Simulation summary

trigonal CuLiClBr [P3m1], (11-20) facet, 7.8 Å film / DFT (PBEsol) / VBM depth below vacuum 5.31 eV
cubic perovskite BaLiF3 / r2SCAN meta-GGA / lattice parameter along the a axis 3.982 Å [observed: a = 3.996 Å (inverse cubic perovskite, X-ray powder diffraction)]
tetragonal CuCaO2 [P4/mmm], Ag on the Cu site, 25% Ag / DFT (PBEsol) / density of states within about 0.4 eV of the Fermi energy 0.186 states/eV per atom
rock-salt BiY [Fm-3m], (001) facet, 12.7 Å film / DFT (PBE) / surface energy σ 0.47 J/m²
rhombohedral NbTiCN [R3m], neutral vacancy on the Nb sublattice, 28-atom cell, from the pure elements / DFT (PBE) / formation energy 3.28 eV
Al4PAs2Sb [P-42m] / DFT (PBE) / density 3.494 g/cm³ / average nearest-neighbor distance ⟨dNN⟩ 2.473 Å / lattice parameter along the a axis 5.802 Å / lattice constant c 5.796 Å / mean interatomic distance between aluminum and its 4 nearest neighbouring atoms 2.513 Å
tetragonal HfO2 [P4_2/nmc], (100) facet, 3.6 Å film / LAK / VBM depth below vacuum 6.45 eV
SnSi4C5 [P3m1], P substituting for C (site 3 of 5), 1 in 15 / PW91 / calculated width of the largest electronic gap close to EF 0.655 eV / calculated HOMO-LUMO energy gap ΔEHL 0.000 eV
tetragonal Ru2VTa [P4/mmm], (110) facet, 4.1 Å film / PET-MAD-S 1.6 (machine-learned potential) / surface energy σ 2.81 J/m²
monoclinic ordered Sc0.6Al0.4N [C2/m] / DFT (PBEsol) / εs 43.4
orthorhombic MnCrAs2 [Pmc2_1], (010) facet, 6.1 Å film / DFT (PBEsol) (remark: doubtful) / maximum atom-resolved spin moment 2.540 Bohr magnetons
InAlN2 [P3m1], neutral N vacancy (next to 1 Al and 3 In), 36-atom cell / DFT (PBEsol) (remark: doubtful) / net spin magnetic moment per cell 0.370 Bohr magnetons / maximum atom-resolved spin moment 0.020 Bohr magnetons
hexagonal WSiC2 [P6_3mc], (10-10) facet, 5.4 Å film / DFT (PBE) / average nearest-neighbor distance ⟨dNN⟩ 1.865 Å / z_max − z_min of the slab's atomic positions 4.189 Å / minimum nearest-neighbour distance 1.796 Å
monoclinic BiSb5Se3Te6 [Cm] / r2SCAN+rVV10 / ΔEf -0.22 eV/atom
orthorhombic LiSi2N3 [Cmc2_1], (110) facet, 9.2 Å film / DFT (PBEsol) / VBM depth below vacuum 5.58 eV
Hf3ZrSe8 [P-3m1], neutral Hf vacancy (site 2 of 2), 36-atom cell / PBE+D3(BJ) / mean outward relaxation of the nearest neighbours around the defect -0.134 Å / maximum host-atom displacement Δr_max 0.140 Å
orthorhombic AlGa2In2As5 [Imm2], (100) facet, 8.2 Å film / DFT (PBEsol) / VBM depth below vacuum 4.94 eV
zinc-blende GaN, (110) facet, 8.0 Å film / DFT-LDA / electron affinity 4.70 eV [observed: GaN (P63mc): electron affinity = 4.1 eV (n-type)]
Nb3MoCN2 [I4mm] / DFT (PBEsol) / ΔEf -0.80 eV/atom
cubic Li2O [Fm-3m], (111) facet, 16.0 Å film / rigid-ion Morse (force field) / surface energy σ 0.65 J/m²
tetragonal ZrGeSb [P4/nmm], (100) facet, 7.6 Å film / DFT (PBEsol) / surface energy σ 1.48 J/m²
orthorhombic NbTi2ZrB8 [Cmmm] / DFT (PBE) / volume per atom 9.2 Å³/atom
chalcopyrite CuInSe2 [I-42d], Ga substituting for In, 1 in 8 / WC (remark: doubtful: it includes the strain energy of another functional's geometry) / substitution energy E_sub -0.12 eV
trigonal PtSeTe [P3m1], (11-20) facet, 5.9 Å film / DFT (PBEsol) / average nearest-neighbor distance ⟨dNN⟩ 2.510 Å / z_max − z_min of the slab's atomic positions 3.737 Å / minimum nearest-neighbour distance 2.427 Å